1. Rb<sub>2</sub>CdSnTe<sub>4</sub> (I-42m, No. 121): PET-OMAD-S (machine-learned potential) lowest zone-center optical phonon frequency (negative if imaginary) 35.30 1/cm
2. SrPd<sub>2</sub>ZnAl (I-4m2, No. 119): DFT-PBEsol lowest zone-center optical phonon frequency (negative if imaginary) 92.08 1/cm
3. CoNi<sub>2</sub>InSb (P-6m2, No. 187): SevenNet-0 (machine-learned potential) lowest zone-center optical phonon frequency (negative if imaginary) 73.62 1/cm
4. MgYPt2Si2 (P-3m1): MACE-MPA-0 (machine-learned potential) lowest zone-center optical phonon frequency (negative if imaginary) 56.73 1/cm
5. ordered In<sub>0.25</sub>Al<sub>0.75</sub>As<sub>0.5</sub>Sb<sub>0.5</sub> (P3m1, No. 156): DFT-PBEsol lowest zone-center optical phonon frequency (negative if imaginary) 30.53 1/cm
6. HfCoSi (P4/nmm, No. 129): SevenNet-l3i5 (machine-learned potential) lowest zone-center optical phonon frequency (negative if imaginary) 96.03 1/cm
7. MnRuNiGa (F-43m, No. 216): MACE-MPA-0 (machine-learned potential) lowest zone-center optical phonon frequency (negative if imaginary) 185.5 1/cm
8. HfNb<sub>4</sub>N<sub>5</sub> (I4/m, No. 87): DFT-PBEsol lowest zone-center optical phonon frequency (negative if imaginary) 123.7 1/cm
9. RhPd<sub>4</sub>Zn<sub>5</sub> (P4/mmm, No. 123): DFT-PBEsol lowest zone-center optical phonon frequency (negative if imaginary) 64.25 1/cm
10. ordered In<sub>0.8</sub>Ga<sub>0.2</sub>As<sub>0.2</sub>Sb<sub>0.8</sub> (Imm2, No. 44): PET-MAD-S 1.6 (machine-learned potential) lowest zone-center optical phonon frequency (negative if imaginary) 37.93 1/cm
11. TiNb<sub>2</sub>Mo<sub>3</sub> (Cmm2, No. 35): DFT-PBEsol lowest zone-center optical phonon frequency (negative if imaginary) 65.14 1/cm
12. Ti<sub>3</sub>Nb<sub>3</sub>GeSi<sub>2</sub> (P-62m, No. 189): DFT-PBEsol lowest zone-center optical phonon frequency (negative if imaginary) 128.1 1/cm
13. Nb2Fe (I4/mcm): DFT-PBEsol lowest zone-center optical phonon frequency (negative if imaginary) 113.3 1/cm
14. HfIrCoAl (F-43m, No. 216): PET-OMat-S (machine-learned potential) lowest zone-center optical phonon frequency (negative if imaginary) 158.1 1/cm
15. TiTaWAl (F-43m, No. 216): PET-OMat-S (machine-learned potential) lowest zone-center optical phonon frequency (negative if imaginary) 137.5 1/cm
16. HfPdCu (I4mm): PET-OMat-S (machine-learned potential) lowest zone-center optical phonon frequency (negative if imaginary) 134.4 1/cm
17. Hf<sub>3</sub>Ru<sub>2</sub>Ni (P4/mmm, No. 123): DFT-PBEsol lowest zone-center optical phonon frequency (negative if imaginary) 72.65 1/cm
18. Hf4MoPd3 (P4/mmm): PET-OMAD-S (machine-learned potential) lowest zone-center optical phonon frequency (negative if imaginary) 48.87 1/cm
19. CuK₄RbSb₂ (R3̄m, rhombohedral): SevenNet-l3i5 (machine-learned potential) lowest zone-center optical phonon frequency (negative if imaginary) -28.91 1/cm
20. Co<sub>3</sub>AlSi<sub>5</sub> (C2/c, No. 15): PET-OMat-S (machine-learned potential) lowest zone-center optical phonon frequency (negative if imaginary) 130.8 1/cm
21. BeZn<sub>4</sub>S<sub>5</sub> (R3m, No. 160): PET-MAD-S 1.6 (machine-learned potential) lowest zone-center optical phonon frequency (negative if imaginary) 52.78 1/cm
22. Ba<sub>8</sub>ZnGa<sub>2</sub> (C2/m, No. 12): DFT-PBEsol lowest zone-center optical phonon frequency (negative if imaginary) 27.45 1/cm
23. CaLaRh<sub>4</sub>In<sub>2</sub> (P-6m2, No. 187): DFT-PBEsol lowest zone-center optical phonon frequency (negative if imaginary) 48.02 1/cm
24. NbMnIrAl (F-43m, No. 216): DFT-r2SCAN lowest zone-center optical phonon frequency (negative if imaginary) 201.8 1/cm